DFT results

At the r2SCAN level, Pt8Cu2Ga (C2/m) shows an average interband ε₂ between 800 and 2500 nm of 67.
At the r²SCAN+rVV10 level, hexagonal Ce₃Sb₅Ti (P6₃/mcm) shows a magnitude of the Ce spin magnetic moment with spin-orbit coupling of 0.94 μ_B and a total spin magnetization with SOC of 2.92 μB per formula unit.
According to r²SCAN+rVV10, Ba3NSe (C2/c) has a single-crystal elastic constant C11 of 48.6 GPa, a single-crystal elastic constant C12 of 21.6 GPa, a single-crystal elastic constant C13 of 16.0 GPa, a single-crystal elastic constant C22 of 41.6 GPa, a single-crystal elastic constant C23 of 17.8 GPa and a single-crystal elastic constant C33 of 29.5 GPa.
At the r²SCAN+rVV10 level, monoclinic C₄H₆N₇NaO₂ (P2₁/c) shows an avg. Bader vol. (Na) of 9.1 Å^3, an avg. Bader vol. (C) of 6.8 Å^3, an avg. Bader vol. (O) of 17.8 Å^3, an avg. Bader vol. (N) of 13.4 Å^3 and an avg. Bader vol. (H) of 3.6 Å^3.
According to r²SCAN shifted to the HSE06 gap, orthorhombic O₃ScY (Ibca) has a zero-frequency electronic refractive index of 1.94, a high-frequency dielectric constant ε∞ of 3.76, a real part of the complex refractive index at 589 nm of 1.97, a long-wavelength birefringence of 0.012, a 589 nm birefringence of 0.013 and a νd of 40.
According to r2SCAN, monoclinic Ba₄CGaN₅ (P2₁/c) has a CBM effective mass of 1.70 mₑ.
According to r2SCAN, hexagonal B₆Mg₂Mo (P6/mmm) has a Mo quadrupolar coupling constant CQ (absolute value) of 2.51 MHz, a highest Mo NQR frequency of 0.753 MHz, a principal component of the electric field gradient at the boron site of 1.16 ×10²¹ V/m², a ηQ(B) of 0.12, a B quadrupolar coupling constant CQ (absolute value) of 1.14 MHz and a highest B NQR frequency of 0.570 MHz.
At the HSE06 level, monoclinic AlLi₄O₆Sb (C2) shows a computed band-gap energy of 6.01 eV.